Simulation summary

According to r²SCAN on r²SCAN+rVV10 geometries, hexagonal 2H-WS$_2$ (P63/mmc) with S sites 2.08% occupied by As (7.7×10²⁰ dopants/cm³) (bulk layered structure, periodically repeated neutral impurities, r2SCAN+rVV10 lattice of the pure host, spin-orbit coupling not included) (remark: the same calculation in HSE06 missed its lab check) has a computed change in the band gap (undoped host with as many holes in jellium) of 0.009 eV, an optical effective mass (undoped host with as many holes in jellium) of 0.794 m_e and a unscreened plasma energy (undoped host with as many holes in jellium) of 1.15 eV.

At the LAK on r²SCAN geometries level, bulk InAs (F-43m) in which 3.12% of the arsenic sites are occupied by silicon (impurity density 5.6×10²⁰ cm⁻³) (periodically repeated neutral impurity, at the pure host's r2SCAN+rVV10 lattice constants, SOC not included) (remark: the same calculation in HSE06 missed its lab check) shows a computed change in the band gap (undoped host with as many holes in jellium) of 0.005 eV, a rise of the absorption edge (undoped host with as many holes in jellium) of 0.357 eV, an optical effective mass (undoped host with as many holes in jellium) of 0.492 m_e and a unscreened plasma energy (undoped host with as many holes in jellium) of 1.25 eV.